[DFT-r2SCAN] non-crystalline InGaZnO4 formed by cooling at 3 kelvin per picosecond, In atom (bonded to 5 O; to 6 O without the defect; 2.51 Å from the defect) at interstitial H (charge -1; as a hydroxyl; nearest metals Ga at 2.2 Å, In at 2.5 Å, Zn at 2.6 Å, Ga at 2.7 Å and Ga at 2.8 Å) (remark: not checked against measurements; a learned potential made the glass; it may ionize in a larger cell; metals trap two of the electrons, and in HSE06 such forms are almost never as stable as charge +1; includes a lasting rearrangement of the glass; without the cell's charged background, about 0.2 eV higher per unit of positive charge; with the core hole its sign may differ): initial-state In 1s core-level binding energy shift relative to the In average in the defect-free film = -0.15 eV, initial-state In 1s core-level binding energy shift relative to the same atom in the defect-free structure = 0.11 eV